First-principles data

| Formula | System | Functional | Remark | Result |
|---|---|---|---|---|
| amorphous oxide of Ga and Zn in the atomic ratio 1:5 | Zn atom (bonded to 4 O at 1.89 to 2.11 Å), melt-quench model no. 6, without defects | HSE06 on r2SCAN geometries | such values missed their lab check; a learned potential made the glass | QCC C_Q for Zn-67 42.3 MHz |
| amorphous oxide of In and Zn in the atomic ratio 2:1 | Zn atom (neighbours O at 2.00, 2.03, 2.10 and 2.13 Å; H at 1.91 Å; nearest metal In at 2.97 Å; 1.91 Å from the defect) at interstitial H (charge -1; as H on metal; nearest metals Zn at 1.9 Å, In at 2.0 Å, Zn at 2.1 Å, Zn at 2.8 Å and In at 3.3 Å) | r2SCAN | such values missed their lab check; a learned potential made the glass; usually not the lowest form at this charge; the sign means little, as η is near 1 | QCC C_Q for Zn-67 -18.6 MHz; quadrupolar asymmetry parameter η_Q 0.99 |
| amorphous Ga-Zn oxide (Ga:Zn = 1:2) | Zn atom (bonded to 3 O; to 4 O without the defect; 2.79 Å from the defect) at an O vacancy (charge +2; the missing O was bonded to 1 Ga and 3 Zn; nearest metals Zn at 2.3 Å, Zn at 2.8 Å, Zn at 3.3 Å, Zn at 3.3 Å and Zn at 3.6 Å) | HSE06 on r2SCAN geometries | such values missed their lab check; a learned potential made the glass; includes a lasting rearrangement of the glass | QCC C_Q for Zn-67 53.0 MHz |
| amorphous oxide of In and Zn in the atomic ratio 1:1 | Zn atom (bonded to 4 O; 3.90 Å from the defect) at an O vacancy (charge +2; the missing O was bonded to 4 In; nearest metals In at 2.3 Å, In at 2.5 Å, In at 2.7 Å, In at 2.8 Å and Zn at 3.1 Å) | LAK on r2SCAN geometries | such values missed their lab check; a learned potential made the glass; includes a lasting rearrangement of the glass; the sign means little, as η is near 1 | QCC C_Q for Zn-67 13.0 MHz |
| amorphous In-Ga-Zn oxide (In:Ga:Zn = 2:1:3) | Zn atom (bonded to 4 O; 3.57 Å from the defect) at an O vacancy holding one H (charge +1; as H on metal; the missing O was bonded to 1 In, 1 Ga and 2 Zn; nearest metals Zn at 1.8 Å, Zn at 1.9 Å, In at 2.2 Å, Ga at 2.3 Å and Zn at 3.4 Å) | LAK on r2SCAN geometries | such values missed their lab check; a learned potential made the glass | QCC C_Q for Zn-67 -20.2 MHz |
| non-crystalline In–Ga–Zn oxide with [In]:[Ga]:[Zn] = 5:1:6 | Zn atom (bonded to 3 O and 1 H; to 4 O without the defect; 1.74 Å from the defect) at an O vacancy holding two H (charge +2; as one H on metal and a hydroxyl; the missing O was bonded to 1 In and 2 Zn; nearest metals Zn at 1.9 Å, Zn at 2.0 Å, In at 2.2 Å, Zn at 2.7 Å and Zn at 3.1 Å) | LAK on r2SCAN geometries | such values missed their lab check; a learned potential made the glass | QCC C_Q for Zn-67 -30.3 MHz |
| non-crystalline In–Ga–Zn oxide with [In]:[Ga]:[Zn] = 1:3:6 | Zn atom (bonded to 4 O; 2.98 Å from the defect) at an O vacancy (charge 0; the missing O was bonded to 1 Ga and 3 Zn; nearest metals Ga at 1.6 Å, Zn at 1.7 Å, Zn at 1.8 Å, Zn at 2.7 Å and Zn at 3.0 Å) | r2SCAN | such values missed their lab check; a learned potential made the glass | QCC C_Q for Zn-67 -16.8 MHz; quadrupolar asymmetry parameter η_Q 0.29 |
| amorphous oxide of In and Zn in the atomic ratio 5:1 | Zn atom (bonded to 4 O at 1.89 to 2.09 Å), melt-quench model no. 6, without defects | HSE06 on r2SCAN geometries | such values missed their lab check; a learned potential made the glass | QCC C_Q for Zn-67 -19.2 MHz |
| amorphous oxide of Ga and Zn in the atomic ratio 1:1 | Zn atom (bonded to 3 O; to 4 O without the defect; 2.93 Å from the defect) at an O vacancy (charge +2; the missing O was bonded to 1 Ga and 2 Zn; nearest metals Ga at 2.3 Å, Zn at 2.4 Å, Zn at 2.9 Å, Ga at 2.9 Å and Ga at 3.1 Å) | r2SCAN | such values missed their lab check; a learned potential made the glass | QCC C_Q for Zn-67 49.3 MHz; quadrupolar asymmetry parameter η_Q 0.64 |
| amorphous oxide of In and Zn in the atomic ratio 1:3 | Zn atom (bonded to 3 O; to 4 O without the defect; 1.78 Å from the defect) at an O vacancy (charge 0; the missing O was bonded to 1 In and 3 Zn; nearest metals Zn at 1.6 Å, Zn at 1.8 Å, Zn at 1.8 Å, In at 2.6 Å and Zn at 3.1 Å) | HSE06 on r2SCAN geometries | such values missed their lab check; a learned potential made the glass | QCC C_Q for Zn-67 21.1 MHz |
| low-density amorphous InGaZnO4 (5.53 g/cm³) | Zn atom (bonded to 4 O; 3.98 Å from the defect) (the lower in coupling of 2 such) at an O vacancy holding one H (charge -1; as H on metal; the missing O was bonded to 1 Ga and 2 Zn; nearest metals Zn at 1.2 Å, Zn at 1.8 Å, Ga at 1.9 Å, Zn at 3.3 Å and Ga at 3.8 Å) | LAK on r2SCAN geometries | such values missed their lab check; a learned potential made the glass; it may ionize in a larger cell; metals trap two of the electrons, and in HSE06 such forms are almost never as stable as charge +1 | QCC C_Q for Zn-67 -21.4 MHz |
| amorphous In-Zn oxide (In:Zn = 1:2) | Zn atom (bonded to 4 O at 1.94 to 2.02 Å), defect-free, quenched sample 7 | r2SCAN | such values missed their lab check; a learned potential made the glass | QCC C_Q for Zn-67 24.1 MHz; quadrupolar asymmetry parameter η_Q 0.42 |